DFT results

monoclinic zirconium(IV) oxide, substitutional W on the Zr site, charge 0, spin 1, about C1 symmetry, nucleus: Zr with 7 O at 2.05 to 2.28 Å, 3.44 Å from the atom with the most spin by HSE06 (remark: hardly checked against measurements for such a metal; the isotropic part lacks core polarization) → ⁹¹Zr anisotropic hyperfine coupling constant b (A∥ = a + 2b) -0.37 MHz